First-principles data

monoclinic TaWS₃Se (space group Cm), 2D sheet, 2 layers | vdW-DF-cx (remark: doubtful) | workfunction: 5.9 eV
monoclinic In₄Ga₄SSe₇ (space group Cm), tin-for-gallium substitution (site 1 of 4), 1 in 8 | r2SCAN (remark: doubtful) | net μ_spin per cell: 0.222 Bohr magnetons | largest local magnetic moment (spin contribution): 0.031 Bohr magnetons
AuGaBrI3 (space group P1) | rev-vdW-DF2 (remark: doubtful) | orientationally averaged effective hole mass (harmonic average): 0.714 m0
SnPb2Cd2S5 (space group Cm) | r2SCAN | E_form: -0.6 eV per atom
orthorhombic Be₂CdSe₃ (space group Fdd2) | r2SCAN | unit cell dimension a: 7.824 angstrom | lattice parameter b: 23.39 angstrom | c: 10.78 angstrom
rhombohedral Ru₂RhCoAl₄ (space group R3m) | PBEsol | E_form: -0.8 eV per atom
orthorhombic Sr₄TiRuO₈ (space group Cmmm) | r2SCAN (remark: doubtful: two programs disagree under PBEsol) | largest local magnetic moment (spin contribution): 1.430 Bohr magnetons
Ge, substitutional molybdenum impurity, 1 in 54 | PBEsol | electronic density of states near the Fermi level (within about 0.4 eV): 0.108 states/eV per atom | near-EF spin polarization: -17.04 % | net μ_spin per cell: 1.971 Bohr magnetons | largest local magnetic moment (spin contribution): 1.285 Bohr magnetons
NaCuZrTe3 (space group Pnma), (100) surface, 7.4 Å film | r2SCAN+D3(BJ) | workfunction: 3.5 eV
triclinic Ni₂Cu₁₃ (space group P1̄) | r2SCAN | electronic density of states near the Fermi level (within about 0.4 eV): 0.400 states/eV per atom
cubic MgCr₅Te₈ (space group F4̄3m) | r2SCAN | V/N: 27 Å3/atom
orthorhombic TaNbNi(110) (space group Fmmm), 4.2 Å film | r2SCAN | surface energy: 2.6 J/m²